With r2SCAN+rVV10, we obtain for cubic Laves phase ZrW₂(111)/orthorhombic PdF₄(100) (remark: this method failed a lab check: work of separation) a work of separation per unit area of 9.12 J m-2.